Calculated properties

Q: What does GGA-PBEsol give for CdZnSe2 (R3m) (-2% biaxial strain in the (0001) plane)?
A: The energy relative to the unstrained cell is 6.856 meV/atom and the mean in-plane stress, positive in tension is -2.044 GPa.